First-principles data

the reaction IrCl(CO)3* → Ir(CO)3* + Cl* on Si-terminated IrSi(011) (axes b < a < c) precovered with 19.1 Ir per nm² (1.57 nm² cell) was studied in rev-vdW-DF2 (remark: this method missed its lab check on clean surfaces' barriers), where its energy of the transition state relative to the gas-phase reactant equals -3.45 eV.
The (132) surface of Ni [Fm-3m] (unreconstructed, vicinal to (111)) was studied in PBEsol (remark: not checked against measurements), where its work function equals 4.7 eV. In the lab, Ni (Fm-3m) shows a work function of 5.04 eV.
Within HISS, Zn incorporated on the Y sublattice (Zn_Y) in cubic Y2O3 (on the Y site with 6 O neighbours at a mean 2.28 Å, net spin 1 μB at charge 0 and 0 μB at charge -1) (remark: the same atoms are lower as another defect; this method missed its lab check) is found to have a transition level above valence band (0/-1) of 1.65 eV and a transition level below conduction band (0/-1) of 4.77 eV.
monoclinic Hf0.5Zr0.5O2, space group P21/c, doped with strontium (3.12% of cation sites) and containing 1.56% compensating oxygen vacancies (clamped to the polar phase's (001) plane at -2% biaxial strain, in its own lowest orientation, one quasi-random Zr16Hf15SrO63 cell) was studied in LDA (remark: not checked against measurements), where its energy relative to the polar Pca21 film equals -17.2 meV per formula unit.
A B–vacancy defect pair (B_Be–V_Be) in wurtzite BeO [P63mc, No. 186] (charge -1, atom: B with 4 O at 1.42 to 1.55 Å, part of the defect) was studied in r2SCAN, where its Bader charge of B (ground state) equals 2.37 e.
cleavage of the Si-O bond at Si(CH3)2-O by the HF2⁻ anion in water, low-κ organosilicate ring model Si(CH3)2O(SiH2O)3 (3 further explicit waters, etchant at 1 mol/L, associative path) was studied in r2SCAN-D4/SMD//B3LYP-D4 (remark: this method missed its lab check), where its Gibbs energy barrier at 25 °C (largest rise from the reactants or any minimum reached first) equals 68.4 kJ/mol and its log10 of the Eyring rate per bond in s⁻¹ (25 °C, 1 mol/L of etchant) equals 0.8.
Os incorporated on the Ga sublattice (Os_Ga) in β-Ga2O3 [C2/m, No. 12] (charge +1, spin 1, on the Ga site with 6 O at a mean 2.00 Å, about Cs symmetry, nucleus: Ga with 4 O at 1.82 to 1.90 Å, 3.36 Å from the atom with the most spin) was studied in DD-PBE0 on HSE06 geometries, where its quadrupole coupling eQVzz/h of ⁶⁹Ga equals 22.0 MHz and its net spin on the atom (in its Voronoi cell) equals 0.006 electrons.
Within r2SCAN, a Zn atom (neighbours O at 1.93, 1.95 and 1.98 Å; H at 1.67 Å; nearest metal Zn at 2.55 Å; 1.67 Å from the defect) at an O vacancy holding one H (charge +1; as H on metal; the missing O was bonded to 5 Zn; nearest metals Zn at 2.1 Å, Zn at 2.1 Å, Zn at 2.4 Å, Zn at 2.4 Å and Zn at 2.8 Å) in amorphous Ga-Zn oxide (Ga:Zn = 1:5) (remark: such values missed their lab check; a learned potential made the glass) is found to have a quadrupole coupling C_Q of ⁶⁷Zn of 20.1 MHz and a field-gradient asymmetry η of 0.51.
The band of the bend of OH bonded to Ga and In (mixed with the antisymmetric W-F stretch of F bonded to W; the 4th highest in wavenumber of 4 such; one mode per cell) at the reacting site before the step O-H* + O-WF5* → (O)2WF4* + HF (earlier: WF6 binds at O-H and loses F as HF) on amorphous InGaZnO4 with 6.9 OH per nm² (1.2 nm² cell) was studied in r2SCAN+rVV10 (remark: not checked against measurements; one small patch, and a learned potential made the glass), where its infrared intensity (per cell, field normal to the surface) equals 5.0 km/mol.
Within LDA on r2SCAN+rVV10 geometries, a shorted capacitor of polar (Pca21) Hf0.5Zr0.5O2 (111) between Ir(111) electrodes (6 cation planes thick, ordered alloy, fcc Ir strained to fit the film, abrupt single-domain model, polarization counted from cubic fluorite, polarized from bottom to top, with one O vacancy just above cation plane 1 from the bottom (by its place in the cubic fluorite), on a site that is fourfold in the bulk, one per 45 Å², neutral cell) (remark: not checked against measurements; includes a local reversal of the film's polarization) is found to have a vacancy formation energy (relative to O2 at 0 K, uncorrected) of 4.07 eV.
F incorporated on the O sublattice (F_O) in hexagonal La2O3 (on the O site with 6 La neighbours at a mean 2.73 Å, net spin 0 μB at charge +1 and 1 μB at charge 0) was studied in HSE06 + one-dimensional multiphonon theory (remark: from an extrapolated curve; other routes probably dominate; such values missed their lab check badly, and real capture can be far faster), where its direct multiphonon capture cross-section at 300 K (electron capture at charge +1) equals 5.5e-15 cm², its direct multiphonon capture cross-section at 150 K (electron capture at charge +1) equals 1.6e-15 cm², its direct multiphonon capture cross-section at 450 K (electron capture at charge +1) equals 9.5e-15 cm², its direct multiphonon capture coefficient at 300 K (electron capture at charge +1) equals 6.3e-08 cm³/s and its activation energy of the capture cross-section near 300 K (electron capture at charge +1) equals 0.04 eV.
the reaction SiICH2CHCH2* → CH2CHCH2* + SiI* on Ni/Si-terminated NiSi(010) (axes b < a < c) was studied in rev-vdW-DF2 (remark: this method missed its lab check; the saddle has no imaginary mode on a rigid slab; the barrier may be too low, as DFT didn't follow the whole path), where its activation barrier from the adsorbed reactant equals 1.05 eV.